Calculations on tetragonal Rb2YbMgSb2 (space group #115) with r2SCAN+rVV10 yield a mean electron effective mass of 0.35 m_e. With r2SCAN meta-GGA, we obtain for 6H-barium ruthenate a unscreened plasma energy of free electrons of 1.57 eV, a least unscreened plasma energy over polarisations of 1.23 eV, a sunlight absorbed by an opaque piece of 72 %, a daylight through a 10 nm film of 81 %, a width of hyperbolic range of 0.00 eV and a mean interband ε2 from 800 to 2500 nm of 11. Calculations on SrBe2MnF8 (space group C2/m) with r2SCAN+U yield a quadrupole coupling size (Be) of 0.196 MHz, a highest NQR line (Be) of 0.099 MHz, a field gradient Vzz (Mn) of -4.93 ×10²¹ V/m², a field gradient's asymmetry (Mn) of 0.63, a quadrupole coupling size (Mn) of 39.3 MHz and a highest NQR line (Mn) of 11.0 MHz. Calculations on triclinic BOS (space group #1) with r2SCAN+rVV10 yield a formation energy of -1.5 eV/atom. With r2SCAN+rVV10, we obtain for monoclinic C4H16In2N2S7Sb2 (space group #15) an energy above hull of 47 meV/atom, a cohesive energy of 3.67 eV/atom, a density of 2.80 g/cm³ and a formation energy with spin-orbit coupling of -0.332 eV/atom. With r2SCAN meta-GGA, we obtain for monoclinic LiErP4O12 (lithium erbium tetraphosphate) (space group #15) a formation energy of -2.7 eV/atom. With r2SCAN meta-GGA, we obtain for tetragonal Mg4MnAu5 (space group #123) a volume of 17 Å³/atom. Calculations on rhombohedral TlAg2InBr6 (space group #146) with r2SCAN+rVV10 yield an energy above hull of 41 meV/atom, a cohesive energy of 2.76 eV/atom, a density of 5.67 g/cm³ and a formation energy with spin-orbit coupling of -0.713 eV/atom.